First-principles data

rev-vdW-DF2 predicts that the elementary step CH3NH* + * → CH3N* + H* on Mo(321) has a N-H distance in the transition state (breaking bond) of 1.33 Å, a magnitude of the transition state's imaginary frequency (rigid slab) of 1108 cm-1, a net Bader charge on the adsorbate in the transition state of -0.80 e and a zero-point correction to the forward barrier of -0.18 eV.
rev-vdW-DF2 gives the decomposition of N2H4* into NH2NH* and H* over Ir(111) with MeCp preadsorbed at 1.2 × 10¹⁴ cm⁻² (1.61 nm² surface supercell) a N-H distance in the transition state (breaking bond) of 1.45 Å, a magnitude of the transition state's imaginary frequency (rigid slab) of 1079 cm-1, a net Bader charge on the adsorbate in the transition state of 0.03 e and a zero-point correction to the forward barrier of -0.20 eV.
rev-vdW-DF2 gives the surface reaction MoO(NH3)Cl(ads) → MoO(NH2)Cl(ads) + H(ads) on the Mo/N-terminated (001) plane of β-Mo2N a N-H distance in the transition state (breaking bond) of 1.33 Å, a magnitude of the transition state's imaginary frequency (rigid slab) of 1154 cm-1, a net Bader charge on the adsorbate in the transition state of -0.89 e and a zero-point correction to the forward barrier of -0.18 eV.
rev-vdW-DF2 predicts that the reaction CH3CH(CH3)NH2* → CH3CH(CH3)NH* + H* on Si-terminated CoSi2(111) has a N-H distance in the transition state (breaking bond) of 1.52 Å, a magnitude of the transition state's imaginary frequency (rigid slab) of 1099 cm-1, a net Bader charge on the adsorbate in the transition state of -0.45 e and a zero-point correction to the forward barrier of -0.24 eV.
rev-vdW-DF2 predicts that Ti(NH)F3(ads) → TiNF3(ads) + H(ads) on TiN(100) with mixed N/Ti termination has a N-H distance in the transition state (breaking bond) of 1.40 Å, a magnitude of the transition state's imaginary frequency (rigid slab) of 1454 cm-1, a net Bader charge on the adsorbate in the transition state of -1.06 e and a zero-point correction to the forward barrier of -0.10 eV.
rev-vdW-DF2 predicts that NHCHCHN(ads) → NCHCHN(ads) + H(ads) on NiAl(110) with mixed Al/Ni termination has a N-H distance in the transition state (breaking bond) of 1.32 Å, a magnitude of the transition state's imaginary frequency (rigid slab) of 1110 cm-1, a net Bader charge on the adsorbate in the transition state of -2.28 e and a zero-point correction to the forward barrier of -0.20 eV.
rev-vdW-DF2 gives the Ta(NH)Cl4*-to-Ta(HCl)NCl3* step on an ε-TaN(10-11) slab terminated by N atoms (remark: the barrier may be too low, as DFT didn't follow the whole path; the barrier may be far too high, as the path may not begin at the reactant's lowest pose) a N-H distance in the transition state (breaking bond) of 2.74 Å, a Cl-H distance in the transition state (forming bond) of 1.30 Å, a magnitude of the transition state's imaginary frequency (rigid slab) of 68 cm-1, a net Bader charge on the adsorbate in the transition state of -1.08 e and a zero-point correction to the forward barrier of -0.09 eV.
rev-vdW-DF2 gives the reaction NH* → H* + N* on Rh(111) precovered with 6.0 NH per nm² (1.01 nm² cell) (remark: the layer rearranges into a higher form than its reference, and a lower one may exist) a N-H distance in the transition state (breaking bond) of 1.50 Å, a magnitude of the transition state's imaginary frequency (rigid slab) of 1054 cm-1, a net Bader charge on the adsorbate in the transition state of -0.58 e and a zero-point correction to the forward barrier of -0.16 eV.